Calculated properties

Crystal; Space group; Case; Functional; Result; expt.
B2AsP; P-4m2; SL with (m, n) = (3, 3); DFT-PBEsol; "directional harmonic mean hole mass ⟨1/m_h*⟩⁻¹ 0.262 m₀; median of the optical transition energies 5.731 eV"; -
B2 PtAl; -; -; DFT-r2SCAN; "ρ 12.80 g/cm3; ⟨d_NN⟩ 2.655 Å; a-axis lattice constant 3.066 Å; average distance from Pt to its 8 nearest neighbors 2.655 Å"; PtAl (P213): density = 12.8 g/cm³ (X-ray)